* the reaction SiH(CH3)3* → SiH(CH3)2* + CH3* on Ru(0001) precovered with 2.5 acac per nm², 1.59 nm² cell, acac: acetylacetonate: r2SCAN+rVV10//rev-vdW-DF2 (remark: the same calculation in rev-vdW-DF2 missed its lab check on clean surfaces' barriers; the saddle has no imaginary mode on a rigid slab; DFT didn't follow the whole path; an earlier saddle may be higher; the clean surface's cell may differ in width) energy of the transition state less that on the clean surface, both relative to the gas 0.06 eV